First-principles data

DFT (r2SCAN) run on (0 1 0)-oriented Al2BaSi2 surface (space group Cmcm), outermost layer Ba, subsurface 2 Al finished: average surface stress (fxx + fyy)/2 (positive in tension) = 0.2 N/m